First-principles data

Within r²SCAN, IrMo (P4/mmm, #123) is found to have a lattice constant a of 2.751 Å, a lattice constant c of 3.898 Å, a density of 16.22 g/cm³, a mean distance to the nearest neighbour of 2.751 Å and a mean distance from Ir to its 12 nearest neighbours of 2.753 Å. Within r²SCAN, PbHgSe$_2$ (P$\bar{4}$m2, #115) is found to have a lattice constant a of 4.565 Å, a lattice constant c of 6.629 Å, a density of 6.801 g/cm³, a mean distance to the nearest neighbour of 2.763 Å and a mean distance from Se to its 4 nearest neighbours of 2.826 Å. Within HSE, KLiSnS2 (C2/m) (at 4 GPa) is found to have a lattice constant a of 14.20 Å, a lattice constant b of 3.871 Å, a lattice constant c of 8.459 Å, a density of 3.327 g/cm³, a mean distance to the nearest neighbour of 2.497 Å and a shortest distance from K to its first shell of neighbours of 3.010 Å. NbHf$_2$S$_3$Te$_3$ (P3m1, #156) was studied in rVV10, where its lattice constant a equals 3.725 Å, its lattice constant c equals 19.20 Å, its density equals 6.683 g/cm³ and its mean distance to the nearest neighbour equals 2.704 Å. Al5As4Sb (I-4m2) (+0.5% uniaxial strain along [001]) was studied in r²SCAN, where its lattice constant a equals 4.082 Å, its lattice constant c equals 28.99 Å, its density equals 3.825 g/cm³, its mean distance to the nearest neighbour equals 2.490 Å, its shortest distance from Al to its first shell of neighbours equals 2.475 Å and its longest distance from Al to its first shell of neighbours equals 2.619 Å. Within r²SCAN, Ru4GeSi3 (R3) (at 4 GPa) is found to have a lattice constant a of 6.640 Å, a lattice constant c of 8.236 Å, a density of 8.890 g/cm³, a mean distance to the nearest neighbour of 2.388 Å, a shortest distance from Si to its first shell of neighbours of 2.379 Å and a longest distance from Si to its first shell of neighbours of 2.963 Å. K2NiF4-type Ca$_2$SiO$_4$ was studied in r²SCAN, where its lattice constant a equals 3.570 Å, its lattice constant c equals 11.68 Å, its density equals 3.842 g/cm³ and its mean distance to the nearest neighbour equals 1.945 Å. When Ca2SiO4 (I4/mmm) is measured, a = 3.564, c = 11.66 Å (α_HP). When Ca2SiO4 (orthorhombic) is measured, the density is 2.97 g/cm³ (second of two orthorhombic forms listed). PbHf$_2$ (I4/mcm, #140) was studied in r²SCAN, where its lattice constant a equals 6.923 Å, its lattice constant c equals 5.760 Å, its density equals 13.57 g/cm³, its mean distance to the nearest neighbour equals 2.889 Å and its mean distance from Pb to its 10 nearest neighbours equals 2.985 Å. Within r²SCAN, CuAg$_2$SbSe$_4$ (I$\bar{4}$2m, #121) is found to have a lattice constant a of 5.750 Å, a lattice constant c of 12.47 Å, a density of 5.774 g/cm³, a mean distance to the nearest neighbour of 2.492 Å and a mean distance from Ag to its 4 nearest neighbours of 2.633 Å. B1 CaPo was studied in r²SCAN, where its lattice constant a equals 6.539 Å, its density equals 5.918 g/cm³, its mean distance to the nearest neighbour equals 3.269 Å and its mean distance from Po to its 6 nearest neighbours equals 3.269 Å. As measured, CaPo (Fm-3m) has a = 6.514 Å (NaCl type, 298 K) and a density of 6.04 g/cm³ (halite type). Within r²SCAN, BiCsSe$_2$ (R3m, #160) is found to have a lattice constant a of 4.328 Å, a lattice constant c of 25.38 Å, a density of 6.046 g/cm³, a mean distance to the nearest neighbour of 3.132 Å and a mean distance from Se to its 3 nearest neighbours of 2.983 Å. Within r²SCAN, WTi$_2$Si$_6$ (C222, #21) is found to have a lattice constant a of 4.679 Å, a lattice constant b of 8.119 Å, a lattice constant c of 6.487 Å, a density of 6.039 g/cm³ and a mean distance to the nearest neighbour of 2.534 Å.